## adsorbate-free TiN(100), ordered monolayer of the thiol C11H25NS (R-SH → RS* + ½ H2, R = 11-aminoundecyl), 3.74 molecules/nm², 1 per cell
rev-vdW-DF2 results
remark: this kind of calculation missed its lab check
monolayer thickness d between the uppermost atoms of the uncoated substrate and of the molecules, neglecting H: 11.2 Å

## amorphous phase of In-Ga-Zn-O with 2:1:3 cation stoichiometry, O atom (bonded to 3 In and 1 Ga at 1.91 to 2.30 Å), melt-quench model no. 6, without defects
r²SCAN results
remark: such values missed their lab check; a learned potential made the glass
¹⁷O quadrupole coupling constant (C_Q): 2.99 MHz
asymmetry η$_{Q}$ of the quadrupole coupling tensor: 0.68

## amorphous In-Zn-O with In:Zn = 2:1, 48 In atoms, melt-quench model no. 3, without defects
r²SCAN results
remark: not checked against measurements; a learned potential made the glass
std dev of initial-state ΔBE(In 1s) over atomic sites: 0.30 eV
most negative initial-state In 1s XPS chemical shift from the mean binding energy: -0.78 eV
highest In 1s binding energy shift from the atoms' average in the initial-state approximation: 0.48 eV

## gas-phase reaction RuF5 + CH3OH → Ru(CH3O)F4 + HF
ωB97M-V//ωB97X-D3(BJ) results
remark: this method missed its lab check on activation energies; the saddle lies below the separated products
activation enthalpy ΔH‡ at 298 K (quartet pathway, relative to isolated reactants): -90.1 kJ mol⁻¹

## Zr in P6$_{3}$/mmc, C trapped at a vacancy, vacancies in thermal equilibrium, CH$_{4}$ and H$_{2}$ partial pressures of 1 bar each, neglecting compound formation
PBEsol on rescaled r²SCAN geometries results
remark: not checked against measurements; a site further from the vacancy may bind it more
common logarithm of the equilibrium C-to-host atom ratio in solid solution at 100 °C: -13.5
common logarithm of the equilibrium C-to-host atom ratio in solid solution at 400 °C: -4.7

## amorphous phase of In-Ga-Zn-O with 3:2:1 cation stoichiometry, O atom (bonded to 3 In; 3.96 Å from the defect) at interstitial H (charge -1; as H on metal; nearest metals Ga at 1.5 Å, In at 2.3 Å, Ga at 3.4 Å, Ga at 3.7 Å and Zn at 3.8 Å)
LAK on r²SCAN geometries results
remark: such values missed their lab check; a learned potential made the glass; usually not the lowest form at this charge; includes a lasting rearrangement of the glass
¹⁷O quadrupole coupling constant (C_Q): 5.86 MHz

## monoclinic HfO2 in P21/c, P on O's site, threefold O site, charge -1, P relaxed off the site
r²SCAN results
off-centre shift of phosphorus relative to the lattice site: 0.84 Å

## As1 Ga1, gallium–silicon complex (GaAs–SiAs), charge +1, spin 1, about Cs symmetry, nucleus: Ga with 3 Ga at 2.55 to 2.59 Å, part of the defect and with the most spin
PBEsol on HSE06 geometries results
remark: the ground state is unsure; a mean over unlike nuclei or directions; not a gapped ground state in this method; the isotropic part lacks core polarization
isotropic hyperfine parameter a(⁶⁹Ga): -40.1 MHz
⁶⁹Ga anisotropic hyperfine parameter b (A∥ = a + 2b): -30.1 MHz

## MgCp2 adsorbed on amorphous SiO2 with 4.1 OH per nm², molecular adsorbate, areal density 0.69 nm⁻²
r²SCAN+rVV10 results
remark: partly dissociated, with a bond stretched by over 18%; one small patch, and a learned potential made the glass; the surface is metastable, as it has a lower form
sum of the net atomic Bader charges over the adsorbate: 0.20 e
vacuum level shift upon adsorption: 0.22 eV

## Si$_{0.5}$Ge$_{0.5}$(100)-2×1 with one H saturating the dangling bond of each dimer atom, etch step (*Ge)(*Si)(*SiH)GeH + H2O(g) → (*Ge)(*Si)GeH(OH) + *SiH2 (H2O breaking the Ge-Si dimer bond), reacting Ge (pre-reaction bonds Ge–H 1.54, Ge–Si 2.40/2.46, Ge–Ge 2.44 Å), 2.46 Å bond broken, 1.22 nm² slab cell
HSE06-D3(BJ)//r²SCAN+rVV10 with a ωB97M-V cluster correction results
remark: r2SCAN+rVV10 missed its lab check on barriers; one random arrangement of the alloy
reaction barrier measured from the adsorbed initial state: 1.63 eV
E(TS) − E(separated reactants): 1.41 eV
reverse activation barrier: 1.50 eV
effective barrier (largest energy rise from an earlier to a later state along the pathway): 1.63 eV

## *BHBr$_{2}$ → *BBr$_{2}$ + *H over Mo(111)
RPBE//rev-vdW-DF2 results
remark: not checked against measurements
reaction energy for separately adsorbed reactants and products: 0.37 eV

## SiO$_{2}$ on the Si$_{3}$N$_{4}$ substrate, interstitial O (charge 0; 2.4 Å into the amorphous Si3N4 from the interface; nearest its centre are O at 0.0 Å, Si at 1.6 Å and Si at 1.6 Å) in a stack
PBEsol on HSE06 geometries results
remark: atoms' shifts narrowly missed their lab check; one small model of the interface; atoms move off their sites
defect-induced ΔE$_{B}$(Si 2p) (initial state, one atom 1.6 Å from the defect center, lower of 2 distinct values there): -0.73 eV
defect-induced Si 2p core-level binding energy shift (initial-state approximation, single atom at 1.6 Å from the defect centre, higher-valued of 2 groups there): 0.13 eV
defect-induced N 1s BE shift without final-state effects (mean of 2 atoms 2.6 Å from the defect center, lower signed value of the 2 site types there): -0.26 eV
defect-induced N 1s core-level binding energy shift (initial-state approximation, single atom at 2.6 Å from the defect centre, higher-valued of 2 groups there): 0.63 eV
defect-induced initial-state N 1s CLS of a single atom at 2.7 Å from the centre of the defect: 0.06 eV
defect-induced initial-state N 1s CLS of a single atom at 2.8 Å from the centre of the defect: -0.17 eV

## reaction Al(CH3CH(CH2)CH3)3(g) + Ru(chd)(CO)3(g) → RuAl(s) + chd(g) + 3 CH3C(CH2)CH3(g) + 3 CO(g) + 3/2 H2(g), chd: 1,3-cyclohexadiene
r²SCAN+rVV10//rev-vdW-DF2 results
remark: this method missed its lab check, putting depositions too far uphill
ΔE$_{el}$ for the reaction: 3.96 eV
reaction free energy at 200 °C with each gas at 1 bar: -1.21 eV
reaction free energy at 300 °C with each gas at 1 bar: -2.15 eV
reaction free energy at 400 °C with each gas at 1 bar: -3.09 eV

## adsorbed layer of C$_{2}$H$_{5}$ on Al-terminated Ni$_{2}$Al$_{3}$(10-11), A = 1.21 nm²
RPBE//rev-vdW-DF2 results
remark: not checked against measurements
average formation energy per adsorbate at a coverage of 6.6 nm⁻², relative to gas-phase CH$_{4}$ and H$_{2}$: 1.72 eV
average formation energy per adsorbate at a coverage of 8.3 nm⁻², relative to gas-phase CH$_{4}$ and H$_{2}$: 2.03 eV

## S at the coincidence interface of Ru(0001) with two sheets of graphene, one solute atom per 0.82 nm², matched at 13:16 surface cells, rotated by 13.9°, graphene strained by -1% and -1%
RPBE+D4 results
remark: not checked against measurements; an idealized interface, with no sites tried inside the graphene; its dispersion energy is unsure; its electronic state is unsure
ΔE$_{seg}$ for the most stable segregation site, bulk Ru substitutional reference (negative = attractive): -2.35 eV

## cubic Y$_{2}$O$_{3}$, nickel dopant on an yttrium site (NiY), charge 0, spin 1/2, on the Y site with 6 O at a mean 2.28 Å, about Ci symmetry, nucleus: O with 1 Ni at 2.00 Å and 3 Y at 2.32 to 2.37 Å, 2.0 Å from the atom with the most spin, mean of 2 alike
r²SCAN on HSE06 geometries results
e²qQ/h for ¹⁷O: -5.96 MHz
site spin magnetisation (Voronoi-cell integration): -0.044 electrons

## Te1 Zn1, nickel dopant on a zinc site (NiZn), ground-state configuration in each charge state
HSE results
remark: not checked against measurements
lowest eigenvalue of the elastic dipole tensor in charge state 0 (positive for lattice expansion): -2.0 eV
second-largest principal component of the elastic dipole tensor for charge state 0 (positive if the defect expands the lattice): -2.0 eV
highest principal component of the elastic dipole tensor, P$_{max}$ (charge state 0, positive for expansion of the host): 0.7 eV

## iPrOH adsorbed on Si(111), with one CH3 on each top Si atom, molecular adsorbate, areal density 0.87 nm⁻²
r²SCAN+rVV10 results
remark: not checked against measurements
adsorption energy E$_{ads}$ (negative = exothermic): -0.28 eV

## addition MoO$_{2}$(acac)2(g) + CH$_{3}$OH(g) → MoO(CH$_{3}$O)(acac)2(OH)(g), acac: acetylacetonate
ωB97M-V//ωB97X-D3(BJ) results
remark: not checked against measurements; part of the path wasn't followed, so the barrier may be higher
activation enthalpy at 298 K relative to the separated reactants on the singlet surface: 94.1 kJ mol⁻¹

## clean AlAs(001)-c(4×4)β, reaction GaCH3(g) → GaCH3* (adsorption of a growth species), simulation cell of area 1.28 nm²
r²SCAN+rVV10 results
remark: not checked against measurements; a bond of the slab itself opens
ΔE$_{ads}$, negative for binding: -2.14 eV

## amorphous Si$_{46}$N$_{32}$C$_{26}$H$_{28}$ (SiCN:H, [H] = 21 at.%), reaction Si-H + HBr → Si-Br + H2 of one molecule with one Si-H bond, reactive Si–H bond of 1.49 Å, one chosen for a low product, attacked Si bound to 1 H, 2 N, 1 C, leaving H bound to 1 Si
r²SCAN+rVV10 results
remark: not checked against measurements; the glass is a bond-switching model; this glass's gap and easiest reactions may be those of defects
energy of the unreacted molecule adjacent to the bond vs. the isolated molecule and guest-free glass: -0.10 eV

## bilayer of GaSe-type GaInS2 (S-In-Ga-S from the bottom) on PtSe2 in AbC BaaB stacking, site letters run upward, cations lowercase and anions uppercase, layers constrained to equal in-plane lattice constants
rev-vdW-DF2 with spin-orbit coupling results
remark: not checked against measurements
VB maximum position w.r.t. the vacuum above the slab (at 0.28 of the Γ→K segment): -5.348 eV
fraction of the VBM probability density in layer 1 from the bottom: 85 %
fraction of the VBM probability density in layer 2 from the bottom: 15 %
energy of the conduction band bottom at the zone centre with the top-side vacuum level set to zero: -4.391 eV
layer 1 contribution to the CBM (layers counted from the bottom): 7 %
layer 2 contribution to the CBM (layers counted from the bottom): 93 %

## transition state for the gas-phase protolysis reaction Ta(CH$_{3}$)$_{3}$Cl$_{2}$ + HCl → Ta(CH$_{3}$)$_{2}$Cl$_{3}$ + CH$_{4}$, singlet reaction channel
ωB97X-D3(BJ) results
imaginary frequency ν‡ (absolute value): 560 cm⁻¹
sum of Hirshfeld charges on the atoms of the first reactant: 0.05 e

## BN in F-43m, B on N's site, net spin 0 μB at charge +2 and 1 μB at charge +1
HSE results
remark: the spin is unsure
ε(+2/+1) − E$_{v}$: 0.34 eV
E$_{c}$ − ε(+2/+1): 5.45 eV

## Ga substituting for Al at the Σ9 (221)[1-10] symmetric tilt grain boundary in fcc Al, one Ga atom per 0.48 nm² of boundary, pulled along its normal at 0 K with the lateral lattice held, 80-site bicrystal 5.6 Å across at its narrowest with boundaries 14 Å apart
r²SCAN results
remark: not checked against measurements
last normal stress before it first gives way: 8.5 GPa

## a C dangling bond (backed by three Si, a C adatom over a second-layer C) near the interface of nitrided SiO2 on the polar faces of 4H-SiC, 0.5 Å into the amorphous SiO2 from interface 1, the Si face, (0001), of 4H-SiC against nitrided SiO2, total charge 0, reaction: C-H → bare C + H in a nearby bond
RPBE + transition-state theory with a kT/h prefactor results
remark: one path at one site in one model; more than one step, with one saddle converged; a lower spin state wasn't relaxed; the same calculation in HSE06 missed its lab check
lg(k$_{f}$/s⁻¹), ZPE-corrected, at 125 °C: -49.3
lg(k$_{f}$/s⁻¹), ZPE-corrected, at 400 °C: -23.7

## gas-phase ligand-exchange reaction Pt(CH$_{2}$CHCH$_{2}$)$_{2}$ + GeH$_{4}$ → PtH(CH$_{2}$CHCH$_{2}$) + GeH$_{3}$CH$_{2}$CHCH$_{2}$
ωB97M-V//ωB97X-D3(BJ) results
remark: not checked against measurements
enthalpy of the singlet transition state for step 1 of 2 relative to the separated reactants at 298 K: 30.4 kJ mol⁻¹

## HfC in Fm-3m, dissolved Ti, rich limits set by the pure elements or spontaneous vacancies, ignoring other compounds
r²SCAN results
remark: this method missed its lab check; this route is in doubt
Hf-rich equilibrium activation enthalpy of diffusion via V_Hf, with its most stable site as the zero of energy: 13.38 eV
activation energy for Hf-vacancy-mediated diffusion at equilibrium under C-rich conditions, referenced to the most stable site: 11.93 eV

## wurtzite GaN in P63mc, F on N's site next to Mn on Ga's site, charge +1, spin 5/2, about Cs symmetry, nucleus: Ga with 4 N at 1.90 to 1.97 Å, 3.2 Å from the atom with the most spin, mean of 2 alike
PBEsol on HSE06 geometries results
site spin magnetisation (Voronoi-cell integration): 0.016 electrons

## aqueous conversion of [Cd(CH2N5)2(H2O)4] (distorted octahedral, singlet, ligand bound by 2 ring N) to [Cd(CH2N5)2(H2O)3] (trigonal bipyramidal, singlet, ligand bound by 2 ring N), balanced by liquid water; ligand, in any protonation state: 5-aminotetrazolate
r²SCAN-D4/SMD//B3LYP-D4 with no outer waters results
remark: not checked against measurements
standard Gibbs free energy change at 25 °C: 6.4 kJ mol⁻¹

## As dangling-bond centre with one As, one Ga and one In neighbour near the interface of Al$_{2}$O$_{3}$ and As-terminated In$_{0.5}$Ga$_{0.5}$As(001), 1.4 Å into the In0.5Ga0.5As from interface 2, the lower As-terminated (001) face of In0.5Ga0.5As against Al2O3, total charge 0, reaction: among the atoms of As-H + HCl, a step that breaks As-H, As-H and Ga-As and forms As-As and H-H
r²SCAN+rVV10 results
remark: one path at one site in one model; not checked against measurements
energy of the initial state with respect to a lone neutral passivated site and a free HCl molecule: -1.08 eV
product-state energy referenced to the isolated neutral passivated defect and gaseous HCl: -0.11 eV

## gaseous TiH2F, name: fluorodihydridotitanium
binary-encounter-Bethe (BEB) theory on G0W0 levels//ωB97X-D3(BJ) results
remark: not checked against measurements; an electronic state is unsure
maximum total electron-impact ionization cross section: 5.88 Å²
electron impact energy at maximum σ$_{ion}$: 85 eV